Calculated properties

Task: estimate the PBEsol ΔSCF on r2SCAN+rVV10 geometries result for a surface Hf atom (bonded to 3 O and 3 F, and to O of the adsorbate; 2.7 Å below the adsorbate-free surface's top heavy atom) beside intact adsorbed acetic acid on amorphous HfO2 surface at a coverage of 6.7 F atoms per nm² (adsorbate coverage of 0.84 per nm²) (remark: its lab check passed, but had no case like this; one small patch, and a learned potential made the glass; the surface is metastable, as it has a lower form; at best metastable, as a reacted form is lower; a bond of the surface opens; less sure for a transition metal in a compound).
Answer: core-level Hf 4f7/2 binding-energy shift (relative to the substrate's own line) 0.63 eV